When the (011̄2) surface plane of IMo₃Te₃ [R3̄] is calculated with r²SCAN, the surface energy is 0.28 J/m².
We ran GGA-PBEsol on the (210) surface plane of Ba₂O₅Sc₂ [P4/mmm] and found that its surface energy is 0.83 J/m².
When Al₆BeCo₂O₁₂ [P3̄m1] is calculated with r2SCAN+U, the volume is 9.1 Å³ per atom.
We ran r²SCAN on Ca(BF4)2 [P4/nnc] and found that its formation energy is -3.45 eV per atom.
We ran r²SCAN on Nb₂O₃Ti [P4/mmm] and found that its shear modulus is 149 GPa and its Young's modulus is 372 GPa.
When O₇SrTe₂ [P3₁] is calculated with r²SCAN, the volume is 13.7 Å³ per atom.
When N₁₇Sc₁₈Sn₄ [P4/mmm] is calculated with r2SCAN+rVV10, the net magnetic moment is 0.00 μB per atom.
We ran r2SCANh on Be₃H₄Te₅Zn₄ [P1] and found that its formation energy is -0.39 eV per atom.
Measurements on BiMg2VO6 (Cmcm) find a density of 5.093 g/cm³ (single crystal, calculated from X-ray cell, single-crystal X-ray diffraction). When BiMg2VO6 [Cmcm] is calculated with r2SCAN+rVV10, the density is 5.14 g/cm³, the energy above competing phases is 8 meV/atom and the cohesive energy is 5.34 eV/atom.
We ran r²SCAN on N₃₀Pd₈Zr₃₃ [P1̄] and found that its density is 7.80 g/cm³, its energy above competing phases is 64 meV/atom, its cohesive energy is 6.85 eV/atom and its states at Fermi level is 0.22 per eV per atom.
When AuORb [I4/mmm] is calculated with r²SCAN, the hole self-trapping energy is 0.25 eV and the depth of the self-trapped hole's level is 0.65 eV.
When Mo₂VW₂ [I4/mmm] is calculated with r²SCAN, the density is 13.31 g/cm³, the energy above competing phases is 6 meV/atom, the cohesive energy is 6.46 eV/atom and the states at Fermi level is 0.34 per eV per atom.
We ran r²SCAN on MoTeTi [I4/mmm] and found that its volume is 19.6 Å³ per atom.
We ran HSE on Au₇In₃Pd₈ [Cmmm] and found that its theoretical band gap is 0.00 eV.
When Al₂LiNaTe₄ [I4̄] is calculated with HSE, the theoretical least direct gap is 3.22 eV and the theoretical band gap with spin-orbit coupling is 3.00 eV.
When Ti4ReN5 [I4/m] is calculated with HSE, the theoretical band gap is 0.00 eV.
We ran r²SCAN on LiO₆RuTe [P3̄1c] (face: (0 0 1)) and found that its mean surface energy of the equilibrium shape is 0.46 J/m², its share of the equilibrium shape on its main form of face is 50 %, its flatness of the equilibrium shape is 3.18, its elongation of the equilibrium shape is 1, its sphericity of the equilibrium shape is 0.76 and its formation energy of a 5 nm particle is -1.196 eV per atom.
We ran HSE on AlBaBiMn₃O₇ [P31c] and found that its theoretical least direct gap is 3.27 eV, its density is 5.68 g/cm³ and its energy above competing phases is 58 meV/atom.
We ran r²SCAN on Ba2La3Al2O9 [I4/mmm] and found that its formation energy is -3.32 eV per atom.
When Sb3SeS3 [P-1] is calculated with r2SCAN+D4, the density is 4.56 g/cm³, the energy above competing phases is 94 meV/atom and the states at Fermi level is 0.15 per eV per atom.
When the (112̄0) surface plane of GeOs₄Si₃ [R3̄m] is calculated with r²SCAN, the surface energy is 1.73 J/m².
We ran r2SCAN+rVV10 on the (331) surface plane of Hg₂O₇Ta₂ pyrochlore (remark: perhaps lowered by a distortion) and found that its surface energy is 1.51 J/m².
We ran HSE on Ta2Mo2O11 [R-3m] and found that its theoretical band gap is 4.04 eV.
We ran r²SCAN on Ga₃IrRu [I4mm] and found that its density is 11.96 g/cm³, its energy above competing phases is 96 meV/atom, its cohesive energy is 4.76 eV/atom and its states at Fermi level is 0.22 per eV per atom.